Computed values

Crystal  Symmetry  Case  Theory  Remark  Result
orthorhombic zinc germanium nitride  -  (100) in-plane biaxial strain of -0.5%  PET-OMat-S (machine-learned potential)  -  strain energy per atom 0.636 meV atom⁻¹; mean biaxial stress (tension positive) -1.708 GPa
Ti6GaAs  P-6m2, no. 187  (0001) in-plane biaxial strain of -2%  DFT (PBEsol)  doubtful  strain energy per atom 11.90 meV atom⁻¹
Ca2WTeO8  I-4, no. 82  (100) in-plane biaxial strain of -1%  r2SCAN meta-GGA  -  strain energy per atom 1.484 meV atom⁻¹; mean biaxial stress (tension positive) -1.408 GPa
ScAlN2  C2/m, no. 12  (001) in-plane biaxial strain of +1%  DFT (PBEsol)  -  strain energy per atom 2.719 meV atom⁻¹; mean biaxial stress (tension positive) 4.524 GPa
tetragonal perovskite barium titanate  -  (110) in-plane biaxial strain of -1%  rigid-ion Morse (force field)  doubtful  strain energy per atom 2.842 meV atom⁻¹; mean biaxial stress (tension positive) -3.602 GPa
ScInAl2O6  R3, no. 146  ε = -4.5% along [0001], all other strain components zero  SevenNet-0 (machine-learned potential)  -  strain energy per atom 15.47 meV atom⁻¹; uniaxial stress (+ tensile, − compressive) -10.96 GPa
InAlN2  P3m1, no. 156  ε = +1% along [0001], all other strain components zero  DFT (PBEsol)  -  strain energy per atom 1.236 meV atom⁻¹; uniaxial stress (+ tensile, − compressive) 3.284 GPa
TiPtSi  F-43m, no. 216  uniaxial strain ∥ [001]: -0.5%  CHGNet 0.3.0 (machine-learned potential)  -  strain energy per atom -0.010 meV atom⁻¹; uniaxial stress (+ tensile, − compressive) 0.028 GPa
LiAgGeS3  P2_1, no. 4  (001) in-plane biaxial strain of +1%  DFT (PBE)  -  strain energy per atom 0.854 meV atom⁻¹; mean biaxial stress (tension positive) 0.628 GPa
W3S4Se2  -  ultrathin sheet, biaxial in-plane strain ε = +1.5%  DFT (PBEsol)  -  strain energy per atom 6.576 meV atom⁻¹; average in-plane stress σ2D (+ tensile, − compressive) 2.465 N/m
MoCo2B4  Immm  -3% biaxial strain in the (010) plane  PET-MAD-S 1.6 (machine-learned potential)  -  strain energy per atom 29.00 meV atom⁻¹; mean biaxial stress (tension positive) -19.98 GPa
HfGe2Si3N8  Pm, no. 6  (100) in-plane biaxial strain of +1.6%  MACE-MPA-0 (machine-learned potential)  -  strain energy per atom 4.955 meV atom⁻¹; mean biaxial stress (tension positive) 3.667 GPa
GeSi3  P2/m  +0.8% biaxial strain in the (001) plane  PET-MAD-S 1.6 (machine-learned potential)  -  strain energy per atom 1.528 meV atom⁻¹; mean biaxial stress (tension positive) 1.454 GPa
ZrTi3O8  Cm, no. 8  (100) in-plane biaxial strain of +0.8%  DFT (PBE)  -  strain energy per atom 1.210 meV atom⁻¹; mean biaxial stress (tension positive) 1.849 GPa
Na3Ag2F5  Immm, no. 71  uniaxial strain ∥ [001]: +2%  DFT (PBE)  -  strain energy per atom 0.766 meV atom⁻¹; uniaxial stress (+ tensile, − compressive) 0.883 GPa
Ge2SeTe  -  ultrathin sheet, biaxial in-plane strain ε = +6%  rev-vdW-DF2  -  strain energy per atom 44.15 meV atom⁻¹; average in-plane stress σ2D (+ tensile, − compressive) 4.523 N/m